Within DFT (r2SCAN), the Zn₂OS(1 1 0) surface (I-42d, no. 122) (8.7 Å film) is found to have a calculated band gap of 2.12 eV. Experiment gives ZnO0.5S0.5 (alloy) a band gap of 2.6 eV (films by pulsed laser deposition and ALD).
Within DFT-PBEsol, the Ba₃Se₂Po(10-10) surface (P-3m1, no. 164) (4.1 Å film) is found to have a conduction band minimum below the vacuum level of 2.40 eV.
Within DFT (r2SCAN), the neutral Ga vacancy (V_Ga) (next to 1 As and 3 P) in Ga₄In₃P₄As₃ (R3m, no. 160) (42-atom cell) (remark: doubtful: the moment doesn't fit the electron count, so bands are partly filled on this k-mesh) is found to have a cell spin magnetic moment of 2.111 μ_B and a largest on-site spin moment of 0.310 μ_B.
Within DFT-PBEsol, Zn₆AuAgIr (Cm, no. 8) is found to have a D(E) averaged from about 0.4 eV below to about 0.4 eV above EF of 0.260 states/eV per atom and a ΔH_mix relative to IrAu₂Zn₆ (C2/m) and IrAg₂Zn₆ (C2/m) of -5.641 meV atom⁻¹.